First-principles data

KRbMg3GeP4 (P2) was studied in PBEsol+D3(BJ), where its formation energy referenced to the C222 phases of Rb2Mg3GeP4 and K2Mg3GeP4 equals 0.708 meV atom⁻¹.